Simulation summary

1. 4H-SiC (P6₃mc), Sc–C defect pair (Sc_{Si}–Cᵢ), at a cubic (k) Si lattice site, total spin moment 0 μB in the -1 charge state and 1 μB in the -2 charge state: DD-r2SCAN (remark: such values missed their lab check) emission linewidth at 0 K for hole capture by the -2 charge state 0.42 eV
2. amorphous ternary oxide containing gallium and zinc in a mole ratio of 1 to 2, O atom (neighbours Zn at 1.86 Å (which has 4 O), Zn at 1.88 Å (4 O), Zn at 1.91 Å (4 O)), sample 5, generated by quenching, no defect introduced, smeared by 1 eV, energy axis anchored to the peak position measured for ZnO: LAK with a full core hole on r2SCAN geometries (remark: such values missed their lab check; a learned potential made the glass) O K-edge absorption onset at a cross section of 0.25 Mb 531.66 eV, center of gravity of the O K-edge absorption from 528 to 548 eV 538.45 eV, O K-edge XAS peak position (1st of 5 peaks) 533.4 eV, O K-edge photoabsorption peak location (no. 2 of 5) 536.1 eV, energy of the 3rd of 5 absorption maxima at the oxygen K edge 538.9 eV, O K-edge NEXAFS peak position (4th of 5) 542.1 eV
3. monoclinic HfO2 (P21/c), F on O's site next to Sc on Hf's site, charge -1, spin 1/2, on the O site with 3 Hf at a mean 2.08 Å, about C1 symmetry, nucleus: F with 1 Sc at 2.19 Å and 2 Hf at 2.19 to 2.23 Å, part of the defect, 2.19 Å from the atom with the most spin: HSE06 (remark: in a test radical the isotropic part was over 25% off the all-electron value) a_iso(¹⁹F) 12.0 MHz, ¹⁹F axial hyperfine parameter (A∥ − a_iso)/2 6.14 MHz
4. antipolar orthorhombic (Pbca) HfO2 with Sc on 12.5% of the cation sites and W on 6.25% of the cation sites, stress-free, one quasi-random Hf26Sc4W2O64 cell: HSE06 on r2SCAN+rVV10 geometries (remark: not checked against measurements) theoretical E_g (counting any defect levels) 3.67 eV
5. hydroxylated m-ZrO₂(-111) at a bridging OH coverage of 4.5 nm⁻², surface O atom (bonded to H and 2 Zr, and to Co of the adsorbate; donating an H bond to O; 0.3 Å below the adsorbate-free surface's top heavy atom) beside reacted dicobalt hexacarbonyl tert-butylacetylene (rearranged), at a coverage of 0.75/nm²: r2SCAN ΔSCF on r2SCAN+rVV10 geometries (remark: its lab check passed, but had no case like this; other products may be lower) E_B(O 1s) (adsorbate-free surface E_vac = 0, calibrated to one experimental line) 536.37 eV, O 1s chemical shift referenced to the substrate's own O 1s line 1.71 eV, O 1s CLS in the initial-state approximation, relative to the substrate peak 1.16 eV, final-state relaxation term in BE(O 1s) − BE(substrate O 1s) 0.55 eV
6. H₃PO₄-assisted hydrolysis of the Si–N bond in the SiCN cluster model Si(OH)₃-N(CH₃)SiH₃ in aqueous solution, extra explicit waters: 3, etchant: 1 M, mechanism: associative: r2SCAN-D4/SMD//B3LYP-D4 (remark: this method missed its lab check; the change with temperature is unreliable; another of the molecules may react from a side branch more easily; ωB97M-V's Si-N barriers are far below those from measured etch rates) common logarithm of the transition-state theory (TST) rate per bond per second in 1 molar etchant at 80 °C 7.1, common logarithm of the transition-state theory (TST) rate per bond per second in 1 molar etchant at 160 °C 6.2
7. alpha-Al₂O₃ (R-3c), C–F defect pair (C_{Al}–F_{O}), charge +3, spin 1/2, about C1 symmetry, nucleus: O with 3 Al at 1.88 to 2.00 Å, with the most spin: HSE06 p-orbital spin population in the atom's PAW sphere 0.623 electrons
8. beta-Si3N4 (P63/m), vanadium (V, which isn't a vacancy) on Si's site, charge -1, spin 1, about Cs symmetry, nucleus: Si with 4 N at 1.68 to 1.74 Å, 3.07 Å from the atom with the most spin: DD-PBE0 on HSE06 geometries (remark: the isotropic part lacks core polarization) ²⁹Si isotropic hyperfine coupling constant -7.48 MHz, anisotropic HF interaction constant b for ²⁹Si (defined by A∥ = a + 2b) -0.78 MHz
9. diffusion of the interstitial O along the (103)[010] symmetric tilt grain boundary in C11b MoSi2: PBEsol (remark: not checked against measurements) migration barrier E_m, [010] direction 0.57 eV, migration barrier E_m, [-301] direction 1.77 eV, lowest-direction migration energy relative to bulk -0.30 eV, migration barrier in the easiest direction minus the bulk's, plus the segregation energy -1.39 eV
10. amorphous ternary oxide containing gallium and zinc in a mole ratio of 2 to 1, Zn atom (bonded to 5 O; to 6 O without the defect; 2.97 Å from the defect) at an O vacancy with one H 2.5 Å away (charge -1; as H on metal; the missing O was bonded to 2 Ga and 2 Zn; the metals nearest to the vacant site are Zn at 1.6 Å, Ga at 2.1 Å, Ga at 2.2 Å, Zn at 2.4 Å and Ga at 3.6 Å): r2SCAN (remark: such values missed their lab check; a learned potential made the glass; metals trap two of the electrons) ⁶⁷Zn quadrupole coupling constant (C_Q) 21.5 MHz, η (EFG) 0.44
11. NbP (I41md), free-standing 0.66 nm thick (112) film, 6 atomic layers, unlike faces with the top one Nb-terminated, with 3.4 N atoms/nm² adsorbed in an ordered layer on the top face, 300 K, current along [1-10]: r2SCAN (remark: not checked against measurements; magnetic here, unlike the bulk, perhaps spuriously; functionals differ widely on its moments) ballistic electrical conductance per unit width with a rigid -0.2 eV shift of the Fermi level 1.34 G₀/nm, ballistic electrical conductance per unit width with a rigid -0.1 eV shift of the Fermi level 1.67 G₀/nm, ballistic electrical conductance per unit width with a rigid +0.1 eV shift of the Fermi level 2.58 G₀/nm, ballistic electrical conductance per unit width with a rigid +0.2 eV shift of the Fermi level 3.12 G₀/nm
12. AlH(CH₃)* → AlH* + CH₃* on D0₂₃ ZrAl₃(110) (Al-terminated): harmonic transition-state theory on optB88-vdW//rev-vdW-DF2 (remark: the same calculation in rev-vdW-DF2 missed its lab check on barriers) log10(k_f/s⁻¹) at 200 °C 6.9, log10(k_f/s⁻¹) at 300 °C 7.9, log10(k_f/s⁻¹) at 400 °C 8.6, log10(k_rev/s⁻¹) at 300 °C, per site at unit coverages 10.7
13. restructured pre-fluorinated wurtzite ZnO(10-10) carrying F, following adsorption of 4.5 HF nm⁻², 1.34 nm² supercell: rev-vdW-DF2//r2SCAN+rVV10 (remark: a rebuilt layer, which a real surface needn't reach) vacuum level shift relative to the unmodified surface, referenced to the electrostatic potential deep in the slab -0.39 eV
14. amorphous ternary oxide containing indium and gallium in a mole ratio of 1 to 5, Ga atom (bonded to 5 O at 1.88 to 2.30 Å), defect-free quenched configuration #4: LAK on r2SCAN geometries (remark: such values missed their lab check; a learned potential made the glass) C_Q (e²qQ/h) of ⁷¹Ga -22.8 MHz
15. clean (100) surface of cubic TaN after uptake of 20.8 H atoms/nm², reaction 1/2 H2(g) → H(surface), 0.77 nm² supercell: RPBE//r2SCAN+rVV10 (remark: not checked against measurements; a rebuilt layer, which a real surface needn't reach; r2SCAN+rVV10's magnetism here may be an artefact; the slab may be too thin; the starting surface has a lower form) average reaction energy from zero to this coverage -0.32 eV, avg. reaction energy, initial coverage 15.6 nm⁻², final coverage as stated -0.37 eV
16. reaction MoH2(EtCp)2* → MoH2(cyclo[C(CH2CH2)CHCHCHCH])(EtCp)* + H* on Mo(110) precovered with 9.1 H per nm², supercell area of 1.75 nm²: harmonic transition-state theory on rev-vdW-DF2 (remark: this method missed its lab check on clean surfaces' barriers; may be too fast, as any rise to the separated fragments isn't counted) log10 of the unblocked reaction probability per gas-surface encounter at 300 °C (no blocking by the layer) 0.0
17. amorphous In-Ga oxide (In:Ga = 2:1), O atom (bonded to 2 In and 1 Ga; 3.81 Å from the defect) at interstitial H (charge -1; as a hydroxyl; nearest metals In at 2.8 Å, In at 2.9 Å, Ga at 2.9 Å, In at 3.0 Å and In at 3.1 Å): HSE06 on r2SCAN geometries (remark: such values missed their lab check; a learned potential made the glass; metals trap two of the electrons, and in HSE06 such forms are almost never as stable as charge +1; includes a lasting rearrangement of the glass) ¹⁷O quadrupolar coupling constant C_Q 4.24 MHz
18. α-cristobalite SiO₂(101) surface with 4.9 single silanol groups per nm², band of the bend of OH bonded to Hf and Si (one mode per cell) at the reacting site before the step O-HfI3* + NH3 → O-HfI2(NH2)* + HI (earlier: HfI4 binds at O-H and loses I as HI), 1.6 nm² surface cell: r2SCAN+rVV10 (remark: not checked against measurements) IR intensity per cell with the field normal to the surface 100 km/mol
19. beta-Ga₂O₃, Re-on-Ga substitution (Re_{Ga}), 4-fold O-coordinated Ga site, mean distance 1.84 Å, total magnetic moment 0 μB for q = +4 and 1 μB for q = +3, metastable configuration for q = +3: r2SCAN + one-dimensional multiphonon theory with HSE06 coupling (remark: one vibration describes it poorly; from an extrapolated curve; other routes probably dominate; depends on where the coupling is taken; such values missed their lab check badly, and real capture can be far faster) σ_n (direct multiphonon, 300 K, q = +4) 7.8e-18 cm²
20. amorphous ternary oxide containing indium and gallium in a mole ratio of 1 to 2, O atom (bonded to 4 In; to 3 In without the defect; 3.57 Å from the defect) at interstitial H (charge -1; as a hydroxyl; nearest metals Ga at 2.3 Å, In at 2.5 Å, In at 2.5 Å, In at 2.8 Å and Ga at 3.1 Å): LAK on r2SCAN geometries (remark: such values missed their lab check; a learned potential made the glass; metals trap two of the electrons, and in HSE06 such forms are almost never as stable as charge +1; includes a lasting rearrangement of the glass) ¹⁷O quadrupolar coupling constant C_Q 1.84 MHz
21. otherwise hydrogen-saturated 2×1 silicon (001) surface, band of the Ge-H stretch of GeH bonded to three Si (one mode per cell) at the reacting site before the step Br* + H* → HBr(g) (at neighbouring atoms of two dimers in one row (Ge-Br and Ge-H)), 2.4 nm² surface cell: PBEsol band position (harmonic approximation) 2028 cm^-1
22. La₅Cu₄As₄O₄Cl₂ (I4/mmm), after r2SCAN structural relaxation: LAK a-axis ρ₀λ figure of merit in the constant-mean-free-path approximation 39.7 ×10⁻¹⁶ Ω m², ρ₀λ product along c (constant mean free path approximation) 3.31e+06 ×10⁻¹⁶ Ω m², ρλ (constant λ, from direction-averaged σ) 59.5 ×10⁻¹⁶ Ω m²
23. underdense amorphous InGaZnO₄ of density 5.53 g/cm³, Ga atom (neighbours O at 1.83 and 1.86 Å; H at 1.73 Å; nearest metal Zn at 3.00 Å; 1.73 Å from the defect) with the most spin in its sphere at an O vacancy holding one H (charge 0; as H on metal; the missing O was bonded to 1 Ga and 2 Zn; nearest metals Zn at 1.6 Å, Zn at 1.8 Å, Ga at 2.2 Å, Zn at 3.3 Å and Ga at 3.3 Å): HSE06 on r2SCAN geometries (remark: not checked against measurements; a learned potential made the glass; this method's Ga and In couplings were 30 to 70% too small in two measured radicals; the isotropic part lacks core polarization; this form is never the stable one in HSE06) A_iso(⁶⁹Ga) 3327 MHz, smallest-magnitude ⁶⁹Ga A-tensor principal value 3242 MHz, ⁶⁹Ga hyperfine principal value (intermediate in magnitude) 3247 MHz, largest-magnitude ⁶⁹Ga A-tensor principal component 3491 MHz
24. F adsorbed on clean Au(111), coverage 13.7 nm⁻², 0.87 nm² supercell: r2SCAN+rVV10 (remark: a rebuilt layer, which a real surface needn't reach; from a provisional projection) ICOHP prior to modification, averaged over the intact Au–Au back bonds of a lifted surface Au that ends up bound to 4 added F -0.74 eV, mean ICOHP of unbroken backbonds to Au after surface modification (lifted surface Au bound to 4 of the added F atoms) -0.09 eV
25. reaction of Ru(NH₂)₂F₃ with NH₃ to form Ru(NH₂)₃F₂ and HF in the gas phase: PBE0-D3(BJ)//ωB97X-D3(BJ) (remark: the same calculation in ωB97M-V missed its lab check on transition metals' reaction enthalpies) Δ_rH(298 K) -5.0 kJ mol⁻¹
26. amorphous Si2N2O with 1.7 NH2, 3.4 OH and 3.4 NH per nm², etch step (*NH)(*O)Si(OH)2 + H2O(g) → (*NH)Si(OH)3 + *OH (H2O breaking the Si-O back bond, with a neighbouring group of the surface as the proton's relay; once the site has reacted with 1 H2O), at the Si that starts bonded to O at 1.62, O at 1.63, O at 1.66 and N at 1.71 Å, whose 1.66 Å bond breaks, 1.18 nm² cell: rev-vdW-DF2//r2SCAN+rVV10 (remark: not checked against measurements; its edge-sharing tetrahedra may be unusually reactive; one patch of a glass that a learned potential made; one site of one small amorphous model; the surface is metastable, as it has a lower form) reaction energy from separated reactants to product 0.35 eV
27. bixbyite In₂O₃, Ge–Mg defect pair (Ge_{In}–Mg_{In}), charge +1, spin 1/2, on the In site with 6 O at a mean 2.18 Å and the In site with 6 O at a mean 2.19 Å, about C1 symmetry, nucleus: O with 1 Mg at 2.12 Å and 2 In at 2.29 to 2.32 Å, with the most spin: DD-PBE0 on HSE06 geometries (remark: a lower, rearranged state exists) Fermi contact hyperfine coupling a_iso of ¹⁷O -47.4 MHz, anisotropic ¹⁷O hyperfine coupling constant b (A∥ = a + 2b) -114 MHz, ¹⁷O quadrupole coupling constant -13.1 MHz, integrated spin magnetization in the atom's Voronoi volume 0.764 electrons
28. interstitial zinc near the interface between amorphous SiO₂ and amorphous InGaZnO₄ in model 2, depth of 0.7 Å in amorphous SiO₂ from interface 1, 4 O neighbor(s) in charge state +2, 4 O neighbor(s) in charge state 0: HSE06 (remark: one site in one model) net spin magnetic moment in charge state +1 1 μB, length of the shortest bond formed by the Zn atom, with O, charge state +1 2.093 angstrom, net atomic charge on the Zn atom from IAO population analysis, charge state +1 1.54 e, Hirshfeld spin moment of the In atom carrying the most spin, charge state +1 0.47 μB
29. rutile TiO₂ (P4₂/mnm), Cu-on-Ti substitution (Cu_{Ti}), total spin moment of 3 μB in the 0 charge state and 2 μB in the -1 charge state: HISS (remark: the same atoms are lower as another defect; depends on the cell's size; the host itself traps this carrier about as well; this method missed its lab check) E(0/-) - E_VBM 0.93 eV, E_CBM - E(0/-) 3.23 eV
30. N_O centre near the interface of Al₂O₃-capped Al₀.₂₅Ga₀.₇₅N(0001), 4.5 Å into the amorphous Al2O3 from interface 2, the N face, (000-1), of Al0.25Ga0.75N against Al2O3, at a site bonded to 3 Al, Fermi level at the VBM of Al0.25Ga0.75N, against N2 molecules and O2 molecules: HISS (remark: one site in one model; not checked against measurements) defect formation energy in charge state +1 3.45 eV, defect formation energy in charge state 0 5.21 eV, defect formation energy in charge state -1 7.62 eV
31. zinc-blende BN, In interstitial (Inᵢ), lowest-energy structure on the migration pathway: PBEsol (remark: not checked against measurements) minimum eigenvalue of the elastic dipole tensor P(q = +1), electron chemical potential at the VBM (positive for a defect that expands the host) 49.0 eV, P_2 (principal elastic dipole components ordered P_1 ≤ P_2 ≤ P_3, positive = expansive), q = +1, E_F = E_VBM 56.2 eV, highest elastic dipole principal value for the defect with charge +1, Fermi level at the top of the valence band (expansion positive) 85.0 eV
32. the aqueous cleavage of the Si-Si bond of SiH(OH)-Si on an edge of a ten-atom cage cut from silicon and capped with H, as on a (100) face (a cluster model of silicon) by water (helped by H3PO4), 3 further explicit waters, etchant at 1 mol/L, associative path: ωB97M-V/SMD//B3LYP-D4 (remark: this method missed its lab check) ΔG‡ at 25 °C (maximum rise in G from the reactants or any prior minimum) 93.6 kJ mol⁻¹, common logarithm of the transition-state theory (TST) rate per bond per second in 1 molar etchant at 25 °C -3.6, log k_2 (Eyring, per bond, k_2 in M⁻¹ s⁻¹, 25 °C, infinite dilution) -3.6